Ca₄Ni₅P₅ (Cmcm)
functional: HSE06
calculated VBM–CBM gap: 0.0 eV